DFT results

Compound; Space group; Functional; Formation energy [eV per atom]; experimental value
YB₄; P4/mbm, No. 127; BEEF-vdW, with its ensemble's spread; -0.60; formation enthalpy -261.7 kJ/mol (UB4 type, 298 K, reaction calorimetry with Pt)